First-principles data

LAK with a full core hole on r²SCAN geometries predicts that an O atom (neighbours Ga at 1.83 Å (which has 4 O), Zn at 1.97 Å (5 O), In at 2.15 Å (5 O)) in a-InGaZnO4 obtained at a quenching rate of 3 K ps⁻¹ (pristine structure from quench run 6, 1 eV line broadening, absolute energy scale set by the measured peak of ZnO) (remark: such values missed their lab check; a learned potential made the glass) has an onset of the O K-edge absorption (where the cross-section reaches 0.25 Mb) of 532.01 eV, a centroid of the O K-edge absorption (over 528 to 548 eV) of 538.47 eV, a peak energy of the O K-edge absorption (1st of 2 peaks) of 535.3 eV and a peak energy of the O K-edge absorption (2nd of 2 peaks) of 543.1 eV.